DFT results

[HSE06 ΔSCF on r²SCAN+rVV10 geometries] amorphous SiO2 with 4.1 Si-CH3 groups/nm², C atom (in C6H10; bonded to 3 H and C; one of 2 alike) of reacted 3-hexyne (turned into C7H13 (with CH3 from the slab, on Si)), coverage 0.69 per nm² (remark: not checked against measurements; one small patch, and a learned potential made the glass; other products may be lower): core-level C 1s binding-energy shift (relative to C bonded to 3 H and C in gaseous hexyne) = -1.26 eV